DFT results

r2SCAN meta-GGA predicts that Ca2MgHgS4 in I-42m has a magnetic moment per atom of 0.0 μB/atom.